Crystal; Symmetry; Case; Theory; Remark; Result
K2Se4SnZr; P2/m; neutral Se(i), 32-atom cell; r2SCAN meta-GGA; -; "net spin magnetisation per cell 0.001 μB; largest atomic spin magnetic moment 0.000 μB"
ordered CdS0.2Te0.8; I4/m; -; MACE-MPA-0 (machine-learned potential); -; volume per atom 28 Å³/atom
K3Sb2; C2/c; -; HSE06 hybrid DFT; -; near-Fermi-level density of states (DOS, window half-width ≈ 0.2 eV) 0.657 states/eV per atom
Fe5Mn2Ni3; P2/m; neutral Ni(Mn), 40-atom cell, from the pure elements; DFT (PBEsol); doubtful; formation enthalpy -0.1 eV